Be2GeO4 (P-1) was studied in DFT-r2SCAN, where its crystallographic density D$_x$ equals 3.88 g cm⁻³, its E$_{compound}$ − E$_{competing}$ phases equals 31 meV per atom and its cohesive energy per atom equals 5.73 eV atom⁻¹. In the lab, Be2GeO4 (R-3) shows a density of 3.868 g/cm³.
Within DFT-r2SCAN, CsYSc4Zr2N8 (P63/mmc) is found to have a crystallographic density D$_x$ of 5.41 g cm⁻³, an E$_{compound}$ − E$_{competing}$ phases of 51 meV per atom and a cohesive energy per atom of 6.25 eV atom⁻¹.